Computed values

Task: estimate the DFT-r2SCAN result for a free-standing 1.27 nm diameter [100] nanowire of Al [Fm-3m] (32 atoms per repeat).
Answer: fraction of bulk bonds broken in the ideal cut (bond cutoff 3.38 Å) 22 % and undercoordinated atom fraction (as cut, before relaxation) 62 %

Q: What does DFT-r2SCAN give for a freestanding nanowire (growth direction [110], diameter 0.66 nm) of tetragonal NbP [I41md, No. 109] (wire stoichiometry Nb5P5, 10 atoms in the 1D unit cell)?
A: The fraction of bulk bonds broken in the ideal cut (bond cutoff 3.06 Å) is 33 % and the undercoordinated atom fraction (as cut, before relaxation) is 90 %.